Formula, Space group, System, Theory, Remark, Result
In₂Al₂As₃P, Pm, -, r2SCAN, -, mean distance from the P site to its 4 nearest neighbours 2.457 Å
SnF₂Br₂, Cmmm, +1.2% biaxial strain parallel to (010), r²SCAN+D3(BJ), doubtful, hole mass (harmonic mean over directions) 3.695 m_e